First-principles data

## Ag at the Σ11 (332)[1-10] symmetric tilt grain boundary in fcc Cu, 0.83 solute atoms per nm²
DFT-PBEsol results
remark: the same calculation in r2SCAN missed its lab check
energy change on moving the solute from its most stable bulk Cu site to the most stable segregation site (negative if bound): -0.45 eV